First-principles data

Ga₂AsSeBr [Cmc2₁] was studied in r2SCAN, where its largest principal effective mass of holes equals 19.34 m₀, its energy separation between the highest and second-highest valence bands at the VBM k-point equals 0.28 eV, its minimum interband spacing to the next-higher band over near-edge electron states equals 0.17 eV, its minimum splitting between the top two valence bands near the VBM equals 0.11 eV and its electron effective mass averaged in the layer plane from r2SCAN equals 0.21 m₀.
Within r2SCAN+rVV10, AgNa₃S₂ [Ibam] is found to have a largest principal effective mass of holes of 1.62 m₀, an energy separation between the highest and second-highest valence bands at the VBM k-point of 0.21 eV, a minimum interband spacing to the next-higher band over near-edge electron states of 0.65 eV and a minimum splitting between the top two valence bands near the VBM of 0.04 eV.
CdMgLi₂Sb₂ [I4̄2d] was studied in r2SCAN, where its largest principal effective mass of holes equals 0.40 m₀, its energy separation between the highest and second-highest valence bands at the VBM k-point equals 0.02 eV, its minimum interband spacing to the next-higher band over near-edge electron states equals 0.00 eV, its minimum splitting between the top two valence bands near the VBM equals 0.00 eV and its maximum electron or hole effective mass over all directions (r2SCAN) equals 0.40 m₀.
InSb2Se4Br [C2/m] was studied in r2SCAN+rVV10, where its largest principal effective mass of holes equals 1.99 m₀, its energy separation between the highest and second-highest valence bands at the VBM k-point equals 0.39 eV, its minimum interband spacing to the next-higher band over near-edge electron states equals 0.13 eV, its minimum splitting between the top two valence bands near the VBM equals 0.08 eV and its larger of the average electron and hole effective masses equals 0.80 m₀.
Within r2SCAN+rVV10, Zn₇O₆Cl₂ [P4̄m2] (remark: or more) is found to have a largest principal effective mass of holes of 50 m₀.
Mn₂MgAs₂ [P3̄m1] was studied in r2SCAN, where its largest principal effective mass of holes equals 1.71 m₀, its energy separation between the highest and second-highest valence bands at the VBM k-point equals 0.19 eV, its minimum interband spacing to the next-higher band over near-edge electron states equals 0.08 eV and its minimum splitting between the top two valence bands near the VBM equals 0.10 eV.
SnGeI4 [Pmm2] was studied in r2SCAN, where its largest principal effective mass of holes equals 1.16 m₀, its energy separation between the highest and second-highest valence bands at the VBM k-point equals 0.77 eV, its minimum interband spacing to the next-higher band over near-edge electron states equals 0.73 eV, its minimum splitting between the top two valence bands near the VBM equals 0.67 eV, its splitting between the spin-up and spin-down conduction band minima equals 0.00 eV and its abs(Ev↑ − Ev↓) equals 0.00 eV.
Within r2SCAN, ZnIn2Se2S2 [C2] is found to have a largest principal effective mass of holes of 4.53 m₀, a m*_DOS,h of 0.89 m₀, an energy separation between the highest and second-highest valence bands at the VBM k-point of 0.20 eV and a minimum splitting between the top two valence bands near the VBM of 0.12 eV.
Sr6Si2NH [R-3] was studied in r2SCAN, where its largest principal effective mass of holes equals 0.52 m₀, its energy separation between the highest and second-highest valence bands at the VBM k-point equals 0.00 eV, its minimum interband spacing to the next-higher band over near-edge electron states equals 0.00 eV, its minimum splitting between the top two valence bands near the VBM equals 0.00 eV and its larger of the average electron and hole effective masses equals 0.41 m₀.
Within r2SCAN+rVV10, chalcopyrite cadmium germanium phosphide [I4̄2d] is found to have a largest principal effective mass of holes of 0.46 m₀, an energy separation between the highest and second-highest valence bands at the VBM k-point of 0.23 eV, a minimum interband spacing to the next-higher band over near-edge electron states of 0.21 eV, a minimum splitting between the top two valence bands near the VBM of 0.16 eV, a splitting between the spin-up and spin-down conduction band minima of 0.00 eV and an abs(Ev↑ − Ev↓) of 0.00 eV.
Within r2SCAN+rVV10, chalcopyrite ZnSiSb₂ is found to have a largest principal effective mass of holes of 0.28 m₀, an energy separation between the highest and second-highest valence bands at the VBM k-point of 0.08 eV, a minimum interband spacing to the next-higher band over near-edge electron states of 0.00 eV, a minimum splitting between the top two valence bands near the VBM of 0.00 eV, a splitting between the spin-up and spin-down conduction band minima of 0.00 eV and an abs(Ev↑ − Ev↓) of 0.00 eV.
ZnMn₂As₂ [C2/m] was studied in r2SCAN+rVV10, where its largest principal effective mass of holes equals 2.11 m₀, its energy separation between the highest and second-highest valence bands at the VBM k-point equals 0.47 eV, its minimum interband spacing to the next-higher band over near-edge electron states equals 0.76 eV and its minimum splitting between the top two valence bands near the VBM equals 0.14 eV.
Within r2SCAN+rVV10, SnPb₃Se₃I₂ [R3m] is found to have a largest principal effective mass of holes of 0.53 m₀, an energy separation between the highest and second-highest valence bands at the VBM k-point of 0.73 eV, a minimum interband spacing to the next-higher band over near-edge electron states of 0.70 eV, a minimum splitting between the top two valence bands near the VBM of 0.52 eV and an average in-plane hole effective mass of 0.20 m₀.
Within r2SCAN+rVV10, CuSr₂LiSb₂ [P6̄m2] is found to have a largest principal effective mass of holes of 0.781 m₀, an energy separation between the highest and second-highest valence bands at the VBM k-point of 0.00 eV and a limited conduction-band density-of-states mass of 1.24 m₀.
BiLiTe₂ [I4₁/amd] was studied in r2SCAN, where its largest principal effective mass of holes equals 0.41 m₀, its energy separation between the highest and second-highest valence bands at the VBM k-point equals 0.49 eV, its minimum interband spacing to the next-higher band over near-edge electron states equals 0.03 eV, its minimum splitting between the top two valence bands near the VBM equals 0.00 eV and its Nv*K* (electrons, r2SCAN) equals 22.9.
Within r2SCAN+rVV10, cinnabar (mercury sulfide) [P3₂21] is found to have a largest principal effective mass of holes of 2.99 m₀, an energy separation between the highest and second-highest valence bands at the VBM k-point of 0.27 eV, a minimum interband spacing to the next-higher band over near-edge electron states of 1.89 eV and a minimum splitting between the top two valence bands near the VBM of 0.00 eV.
Within r2SCAN, SnK₂As₂S₆ [P3̄] is found to have a largest principal effective mass of holes of 5.73 m₀, an energy separation between the highest and second-highest valence bands at the VBM k-point of 0.37 eV, a minimum interband spacing to the next-higher band over near-edge electron states of 1.42 eV and a minimum splitting between the top two valence bands near the VBM of 0.16 eV.
Within r2SCAN+rVV10, SrMn2P2 [P-3m1] is found to have a largest principal effective mass of holes of 1.71 m₀, an energy separation between the highest and second-highest valence bands at the VBM k-point of 0.00 eV, a minimum interband spacing to the next-higher band over near-edge electron states of 1.07 eV, a minimum splitting between the top two valence bands near the VBM of 0.00 eV, a splitting between the spin-up and spin-down conduction band minima of 0.00 eV and an abs(Ev↑ − Ev↓) of 0.00 eV.
BaMn2Sb2 [I4/mmm] was studied in r2SCAN+rVV10, where its largest principal effective mass of holes equals 1.96 m₀, its energy separation between the highest and second-highest valence bands at the VBM k-point equals 0.36 eV, its minimum interband spacing to the next-higher band over near-edge electron states equals 0.02 eV, its minimum splitting between the top two valence bands near the VBM equals 0.15 eV, its splitting between the spin-up and spin-down conduction band minima equals 0.00 eV and its abs(Ev↑ − Ev↓) equals 0.00 eV.
Within r2SCAN, copper antimony diselenide [P3m1] is found to have a largest principal effective mass of holes of 0.77 m₀, a m*_DOS,h of 3.96 m₀, an energy separation between the highest and second-highest valence bands at the VBM k-point of 0.27 eV, a minimum splitting between the top two valence bands near the VBM of 0.10 eV and a max(me*, mh*) over all directions of 1.56 m₀.
rubidium germanium bromide [R3m] was studied in r2SCAN+rVV10, where its largest principal effective mass of holes equals 0.12 m₀, its energy separation between the highest and second-highest valence bands at the VBM k-point equals 2.42 eV, its minimum interband spacing to the next-higher band over near-edge electron states equals 0.05 eV, its minimum splitting between the top two valence bands near the VBM equals 2.32 eV, its splitting between the spin-up and spin-down conduction band minima equals 0.00 eV and its abs(Ev↑ − Ev↓) equals 0.00 eV.
Within r2SCAN, LiMnN [P4/nmm] (remark: or more) is found to have a largest principal effective mass of holes of 50 m₀.
Cd₂AsI [I4̄2d] was studied in r2SCAN+rVV10, where its largest principal effective mass of holes equals 0.95 m₀, its energy separation between the highest and second-highest valence bands at the VBM k-point equals 0.35 eV, its minimum interband spacing to the next-higher band over near-edge electron states equals 1.60 eV, its minimum splitting between the top two valence bands near the VBM equals 0.00 eV and its larger of the average electron and hole effective masses equals 0.70 m₀.
Within r2SCAN+rVV10, CaI2 [P-3m1] is found to have a largest principal effective mass of holes of 1.97 m₀, an energy separation between the highest and second-highest valence bands at the VBM k-point of 0.24 eV, a minimum interband spacing to the next-higher band over near-edge electron states of 1.61 eV, a minimum splitting between the top two valence bands near the VBM of 0.18 eV and an avg. intralayer electron eff. mass of 0.56 m₀.